DFT results

[PBEsol with a finer k-mesh on r2SCAN+rVV10 geometries] wurtzite AlN(0001) film sandwiched between two W(110) electrodes under short-circuit boundary conditions, 8 cation planes thick, bcc W strained to fit the film, abrupt single-domain model (remark: the same calculation in r2SCAN+rVV10 missed its lab check; includes any change in the interface's bonding): change in the electron barrier on polarization switching (pointing away from the electrode minus toward it) = -0.75 eV
[PBEsol on r2SCAN+rVV10 geometries] a shorted capacitor of wurtzite Al0.67Sc0.33N (0001) on Pt(111) and under Al(111), 8 cation planes thick, ordered alloy with zigzag chains of the rarer cation, fcc Pt and fcc Al strained to fit the film, abrupt single-domain model, at the bottom electrode (remark: the same calculation in r2SCAN+rVV10 missed its lab check; an electrode reconstructed; includes any change in the interface's bonding): change in the electron barrier on polarization switching (pointing away from the electrode minus toward it) = -0.50 eV
[PBEsol with a finer k-mesh on r2SCAN+rVV10 geometries] wurtzite Al0.67Sc0.33N(0001) film sandwiched between two Pt(111) electrodes under short-circuit boundary conditions, 8 cation planes thick, ordered alloy with zigzag chains of the rarer cation, fcc Pt strained to fit the film, abrupt single-domain model, with 1/3 N removed for each outermost cation at its top interface, at the top electrode (remark: the same calculation in r2SCAN+rVV10 missed its lab check; a band edge may be pinned at the Fermi level; includes any change in the interface's bonding): change in the electron barrier on polarization switching (pointing away from the electrode minus toward it) = 1.21 eV
[LDA on r2SCAN+rVV10 geometries] wurtzite Al0.67Sc0.33N(0001) film sandwiched between two Ta(111) electrodes under short-circuit boundary conditions, 8 cation planes thick, ordered alloy with zigzag chains of the rarer cation, bcc Ta strained to fit the film, single domain (remark: the same calculation in r2SCAN+rVV10 missed its lab check; the electrode is strained by up to 5.3%; an electrode reconstructed; an interface reacted; includes any change in the interface's bonding): change in the electron barrier on polarization switching (pointing away from the electrode minus toward it) = 0.45 eV
[PBEsol with a finer k-mesh on r2SCAN+rVV10 geometries] wurtzite-type Al0.67Sc0.33N(0001) capacitor with Ti-terminated TiN(111) electrodes at zero bias, 8 cation planes thick, ordered alloy with zigzag chains of the rarer cation, rock-salt TiN strained to fit the film, abrupt single-domain model (remark: the same calculation in r2SCAN+rVV10 missed its lab check; the electrode is strained by up to 5.6%; includes any change in the interface's bonding): change in the electron barrier on polarization switching (pointing away from the electrode minus toward it) = -0.97 eV
[TASK on r2SCAN+rVV10 geometries] orthorhombic (Pca2_1) ZrO2(001) ferroelectric capacitor with Zr(0001) electrodes at zero bias, 8 cation planes thick, hcp Zr strained to fit the film, abrupt single-domain model, polarization counted from cubic fluorite (remark: the same calculation in r2SCAN+rVV10 missed its lab check; the electrode is strained by up to 6.2%; an electrode reconstructed; includes any change in the interface's bonding): change in the electron barrier on polarization switching (pointing away from the electrode minus toward it) = -0.13 eV
[PBEsol on r2SCAN+rVV10 geometries] wurtzite-type GaN(0001) capacitor with O-terminated RuO2(101) electrodes at zero bias, 8 cation planes thick, rutile RuO2 strained to fit the film, single domain (remark: the same calculation in r2SCAN+rVV10 missed its lab check; the electrode is strained by up to 5.2%; an electrode reconstructed; an interface reacted; includes any change in the interface's bonding): change in the electron barrier on polarization switching (pointing away from the electrode minus toward it) = 0.71 eV
[RPBE on r2SCAN+rVV10 geometries] a shorted capacitor of tetragonal (P4mm) PbTiO3 (001) between Rh-ended RhAl(001) electrodes, 17 cation planes thick, ending in PbO, CsCl-type RhAl strained to fit the film, abrupt single-domain model (remark: the same calculation in r2SCAN+rVV10 missed its lab check; the electrode is strained by up to 7.8%; includes any change in the interface's bonding): change in the electron barrier on polarization switching (pointing away from the electrode minus toward it) = 0.30 eV